DFT results

| formula | space group | method | distance between the nearest hydrogen and fluorine atoms [angstrom] | distance between the nearest thallium and fluorine atoms [angstrom] |
|---|---|---|---|---|
| TlHF3 | C2/c | DFT (r2SCAN) | 1.05 | 2.17 |